We ran LAK on r2SCAN geometries on an O atom (bonded to 3 Ga at 1.83 to 1.90 Å) in amorphous In-Ga-O with In:Ga = 1:5 (sample 4, generated by quenching, no defect introduced) (remark: such values missed their lab check; a learned potential made the glass) and found that its ¹⁷O quadrupole coupling constant (C_Q) is 5.47 MHz.
When a C atom (in C4F3; bonded to 2 C, and to La of the surface) of reacted hexafluorobutadiene (split into 3 × F (on La) and C4F3 (on La and O)) on clean hexagonal La2O3(0001) (areal coverage of 0.83 per square nanometer) is calculated with r2SCAN ΔSCF on r2SCAN+rVV10 geometries (remark: its lab check passed, but had no case like this; other products may be lower; a little less sure, as it converged slowly), the C 1s BE (vs. E_vac of the adsorbate-free surface, one-point calibration to experiment) is 289.17 eV.